Calculated properties

HSE06 hybrid DFT gives α-NiMoO4 (space group C2/m) (+2.4% biaxial strain in the (100) plane, other dimensions held) (remark: doubtful) a directional harmonic mean hole mass ⟨1/mh*⟩⁻¹ of 1.830 m0. rev-vdW-DF2 predicts that rhombohedral Bi2 Se6 Sr3 (space group #166) (+2.4% uniaxial strain along [1-100], other dimensions held) has a directional harmonic mean hole mass ⟨1/mh*⟩⁻¹ of 0.622 m0, a strain energy of 3.964 meV per atom and a uniaxial stress (tension positive) of 1.796 GPa. DFT (PBEsol) predicts that Sn2TiO4 (space group P42/mbc) has a directional harmonic mean hole mass ⟨1/mh*⟩⁻¹ of 0.755 m0. DFT-LDA gives rhombohedral Cs1 F3 Sn1 (space group #161) (on the lattice of CsPbF3) a directional harmonic mean hole mass ⟨1/mh*⟩⁻¹ of 1.037 m0.